Formula; Symmetry; System; Functional; Remark; Nominal tensile strain at the stress maximum [%]
Ir; Fm-3m; under uniaxial tension along [221], all other stress components relaxed; DFT-r2SCAN; "not checked against measurements; in r2SCAN an instability sets in before the peak"; 10